{"formula": "Al3PtU2", "sg": "P63/mmc, no. 194", "xc": "r2SCAN", "theoretical band gap E_g [eV]": 0.00}
{"formula": "C14H18BrClN2", "sg": "P-1, no. 2", "xc": "HSE06", "theoretical band gap E_g [eV]": 4.80}
{"formula": "In3Rh2Mg2", "sg": "C2/m, no. 12", "xc": "r2SCAN", "theoretical band gap E_g [eV]": 0.00}
{"formula": "AmRa4O5", "sg": "I4, no. 79", "xc": "HSE06", "theoretical band gap E_g [eV]": 0.62}
{"formula": "Zr4ZnS8", "sg": "R-3m, no. 166", "xc": "r2SCAN", "theoretical band gap E_g [eV]": 0.00}
{"formula": "C26H22N4O10Zn2", "sg": "P-1, no. 2", "xc": "HSE06", "theoretical band gap E_g [eV]": 3.80}
{"formula": "Sr2LaIrO6", "sg": "C2/m", "xc": "HSE06", "theoretical band gap E_g [eV]": 1.44}
{"formula": "Sc2Fe5C4", "sg": "Fmmm", "xc": "HSE06", "theoretical band gap E_g [eV]": 0.00}
{"formula": "BaMn(PO4)2", "sg": "C2/m", "xc": "HSE06", "theoretical band gap E_g [eV]": 3.39}
{"formula": "PuLa2Rb3Te6", "sg": "C2/m, no. 12", "xc": "r2SCAN+rVV10", "theoretical band gap E_g [eV]": 0.88}
{"formula": "RbVF4·2H2O", "sg": "C2/c", "xc": "HSE06", "theoretical band gap E_g [eV]": 3.73}
{"formula": "Ni7Fe", "sg": "Fm-3m, no. 225", "xc": "r2SCAN", "theoretical band gap E_g [eV]": 0.00}